magnesium zinc thallium fluoride MgZnTl2F6 [Fm-3m, No. 225] / PBEsol / bulk modulus 80 GPa
tin silicide SnSi5 [Cmc21, No. 36] / GFN1-xTB (tight binding) / bulk modulus 72 GPa